## ordered Ga$_{0.5}$Al$_{0.5}$P (P-4m2), neutral Al antisite on the Ga site (Al$_{\mathrm{Ga}}$), 32-atom cell, from the pure elements
PET-OMat-S (machine-learned potential) results
formation energy: -0.42 eV

## Pb$_{6}$S$_{3}$SeTe$_{2}$ (P2/m)
r2SCAN results
remark: doubtful: it includes the strain energy of another functional's geometry
formation energy: -0.59 eV/atom

## GeSi5C6 (P3m1), neutral Ge-on-Si antisite (site 4 of 5), 48-atom cell
HSE06@PBE results
theoretical widest gap near the Fermi level: 2.580 eV
theoretical gap between filled and empty levels: 2.580 eV

## dicopper tin trisulfide (Cc)
PBE results
theoretical widest gap near the Fermi level: 0.251 eV

## ordered Ge$_{0.5}$Si$_{0.5}$O$_{2}$ (P-42$_{1}$m)
r2SCANh results
theoretical widest gap near the Fermi level: 4.627 eV
theoretical gap between filled and empty levels: 4.627 eV

## TiNiGe2 (Pmn21)
LDA results
volume: 14.1 Å³/atom

## RuCo, (001) surface slab, about 12 Å thick, with Mn for the outermost Ru
PBEsol results
mean distance to the nearest neighbour: 2.389 Å
height between the outermost atoms: 9.853 Å
distance from a replaced site to the nearest atom of the rest of the film: 2.409 Å

## 4H-copper, (0001) surface plane, 4.1 Å film
PBEsol results
work function: 4.85 eV
experimental value: Cu (phase not stated): work function = 4.48 eV (approximate, surface state affects value, photoelectric threshold)

## NiAs-type chromium monotelluride (P6$_{3}$/mmc), (10-10) surface plane, 3.5 Å film
r2SCAN results
work function: 4.78 eV

## anatase-type ZrO2 (I41/amd), (100) surface, 4.0 Å film
HSE06@PBE results
ionization potential: 8.33 eV

## ordered Sn$_{0.5}$Si$_{0.5}$O$_{2}$ (P2)
rigid-ion Morse (force field) results
volume: 16.9 Å³/atom

## PdCs$_{2}$C$_{2}$ (P-3m1), (11-20) surface plane, 11.5 Å film
HSE06@PBE results
theoretical smallest direct gap: 2.443 eV